DFT results

HfZrN2 (P63/mmc) was studied in PBEsol, where its B_0 equals 270 GPa. Within rVV10, P substituting for S (site 4 of 4) in W2VReS8 (Pmm2) (1 in 16) is found to have a calculated widest gap in the density of states around E_F of 0.341 eV and a calculated occupied-unoccupied gap of 0.000 eV. Within r2SCAN, a (1 1 0) slab of ZrV₂Ru₃ (P4/mmm) (4.2 Å slab) is found to have a calculated E_g of 0.00 eV. Within SCAN+rVV10, SrV2O5 (P21/m) is found to have a calculated widest gap in the density of states around E_F of 2.004 eV and a calculated occupied-unoccupied gap of 1.240 eV. The Ga_Zn defect in BaZnP₂O₇ (P1̄) (1/4 substitution) was studied in PBEsol, where its cell spin magnetic moment equals 1 Bohr magnetons and its max. atomic spin moment m_s equals 0.254 Bohr magnetons. Within HSE06, SrCa₂Cu₃O₆ (C2/m) is found to have an atomic volume of 12.2 Å3/atom. The Ag_Cu defect in Mg₃Y₂Cu (R3̄m) (1/4 substitution) was studied in MACE-MPA-0 (machine-learned potential), where its ΔE_sub equals -0.49 eV. Within PBE0, Sn3GeSe4 (Cmc21) (remark: doubtful: it includes the strain energy of another functional's geometry) is found to have a mixing energy relative to SnSe and GeSe in the Pnma structure of 2.097 meV atom⁻¹. The Ir_Ti defect in rutile TiO₂ (P4₂/mnm) (1/8 substitution) was studied in PBEsol, where its cell spin magnetic moment equals 0.996 Bohr magnetons and its max. atomic spin moment m_s equals 0.463 Bohr magnetons. Within MACE-MPA-0 (machine-learned potential), the Ga_Si defect in CoPdSi (P4/nmm) (1/8 substitution) is found to have a ΔE_sub of 0.94 eV. Within PBEsol, a (112̄0) slab of Cd₄S₃Te (R3m) (6.3 Å slab) is found to have an electron affinity χ of 4.05 eV. Within MACE-MPA-0 (machine-learned potential), the neutral V_O defect in K₂TaSnO₆ (Fm3̄m) (30-site supercell, all Δμ = 0 relative to the elemental phases) is found to have a ΔE_f of -0.10 eV. Within r2SCAN, the As_Sn defect in RhSn₂ (I4/mcm) (doped with 6.25% arsenic) is found to have a D(E) averaged from about 0.4 eV below to about 0.4 eV above E_F of 0.370 states/eV per atom. A (1 1 0) slab of Ta₄Rh (I4/m) (5.0 Å slab) was studied in HSE12+SOC, where its vacuum work function equals 4.05 eV. A (1 0 0) slab of Sc₅SiSe₄ (I4/m) (4.3 Å slab) was studied in HSEsol (remark: doubtful: it includes the strain energy of another functional's geometry), where its surface energy equals 1.02 J/m2. Within HSE06, YLuSc₂O₆ (R3) is found to have a unit-cell parameter a of 5.520 Å and a c lattice constant of 14.41 Å. The (001) surface of Nb2VC2 (C2/m) (5.5 Å film) was studied in PBEsol, where its vacuum work function equals 3.35 eV. The neutral V_Ti defect (site 2 of 3) in Ti₇MoC₄ (R3m) (24-site supercell, all Δμ = 0 relative to the elemental phases) was studied in PBEsol, where its ΔE_f equals 4.57 eV. A 2D slab of Sr₂ZnO₂I₂ (I4/mmm) (1 layer thick) was studied in LDA, where its electron affinity χ equals 3.93 eV. Within r2SCAN, the (100) surface of ScMo5 (Cmmm) (11.1 Å film) is found to have a surface energy of 2.53 J/m2. Within HSE06, the (001) surface of Rh3Ni2CuAl6 (C2/m) (6.2 Å film) (remark: doubtful) is found to have a vacuum work function of 4.94 eV. The Ba_Rb defect in Cs₄RbCuO₂Se (P4/mmm) (1/4 substitution) was studied in HSE06 (remark: doubtful: it includes the strain energy of another functional's geometry), where its ΔE_sub equals -0.66 eV. The (010) surface of NbCoP (Pnma) (3.6 Å film) was studied in mBEEF, where its vacuum work function equals 4.47 eV. The (10-10) surface of WB4 (P63/mmc) (7.6 Å film) was studied in SevenNet-l3i5 (machine-learned potential), where its surface energy equals 2.20 J/m2. Within HSE06, Ir₄Ni₂Pd₃ (Immm) is found to have a formation enthalpy of 0.19 eV/atom. A (0 1 0) slab of InGaAs₂ (Pmc2₁) (7.2 Å slab) was studied in MACE-MPA-0 (machine-learned potential), where its surface energy equals 0.45 J/m2. A 2D slab of PdSnS₄ (P2/m) (1 layer thick) was studied in r2SCAN+D3(BJ), where its cleavage energy E_cl equals 0.36 J/m2. The neutral Ga_In defect (site 4 of 4) in In₄GaBAs₆ (P1) (36-site supercell, all Δμ = 0 relative to the elemental phases) was studied in PET-OMAD-S (machine-learned potential), where its ΔE_f equals -0.35 eV. The Se_S defect (site 3 of 3) in MgLa₃AlS₇ (P6₃) (1/14 substitution) was studied in r2SCAN, where its ΔE_sub equals 0.45 eV. A neutral H interstitial in CaF2 (P-62m) (27-atom cell, F-rich) was studied in PBEsol, where its ΔE_f equals 2.94 eV. A (1 0 0) slab of NdCuGa₃ (I4mm) (4.2 Å slab) was studied in SOGGA, where its vacuum work function equals 4.13 eV. Within rMS-RPBEl, Ag₄Al₃GaS₈ (C2) is found to have a CBM effective mass of 0.23 m_0.